Simulation summary

AM05 run on hexagonal PdBaTe (P63/mmc, no. 194), Y_Ba, 1 in 8 (remark: doubtful: it includes the strain energy of another functional's geometry) finished: substitution energy = 1.3 eV
DFT (PBEsol) run on orthorhombic ordered MgS0.25Te0.75 (Pmm2, no. 25), As_S, 1 in 4 finished: substitution energy = 2.9 eV
hybrid DFT (HSE06) run on trigonal GeBi4Se7 (P-3m1, no. 164), Pb_Bi (site 2 of 2), 1 in 12 (remark: doubtful: it includes the strain energy of another functional's geometry) finished: substitution energy = 0.6 eV
hybrid DFT (HSE06) run on MoPt6Ni5 (Cmmm), Cu substituting for Pt (next to 2 Mo, 6 Ni and 4 Pt), 1 in 18 (remark: doubtful: it includes the strain energy of another functional's geometry) finished: substitution energy = 0.3 eV
r²SCAN+SOC run on orthorhombic ordered In0.4Ga0.6Sb (F222, no. 22), As_Sb (next to 4 Ga and 2 Sb), 1 in 15 (remark: doubtful: it includes the strain energy of another functional's geometry) finished: substitution energy = 0.0 eV
rev-vdW-DF2 run on tetragonal ordered Cd0.2Zn0.8O (I-4m2, no. 119), Bi_Cd, 1 in 5 (remark: doubtful: it includes the strain energy of another functional's geometry) finished: substitution energy = 0.8 eV
DFT (r2SCAN) run on Ca3NSb (P63/mmc), As substituting for Sb, 1 in 6 finished: substitution energy = 0.3 eV
DFT (PBEsol) run on TaPd2 (Immm), Ga substituting for Pd, 1 in 18 finished: substitution energy = 0.1 eV
DFT (PBEsol) run on monoclinic CaRb2Br4 (C2/m, no. 12), S_Br (next to 2 Ca), 1 in 20 finished: substitution energy = 2.7 eV
DFT (r2SCAN) run on orthorhombic ZnCdSSe (Pmn21, no. 31), As_Se, 1 in 8 finished: substitution energy = 2.4 eV
DFT (r2SCAN) run on tetragonal Al4Nb2La (I4/mmm, no. 139), Ta_Nb, 1 in 8 finished: substitution energy = 0.2 eV
DFT (PBEsol) run on TbIrSi3 (I4mm), Ga substituting for Si (5-fold site), 1 in 15 finished: substitution energy = 0.4 eV